crystal, system, theory, phosphorus–hydrogen distance for the bond that the reaction cleaves [Å], Mayer bond order of the reaction's scissile P–H bond, r_Rh–P (bond formed during the reaction) [Å], Rh–P Mayer BO (bond made in the reaction), r_Rh–H (bond formed during the reaction) [Å], Rh–H Mayer BO (bond made in the reaction)
the reactant complex of the gas-phase oxidative addition Rh(acac)(CO) + PH3 → RhH(acac)(PH2)(CO), singlet; acac: acetylacetonate, ωB97X-D3(BJ), 1.41, 0.95, 2.20, 0.99, 3.07, 0.00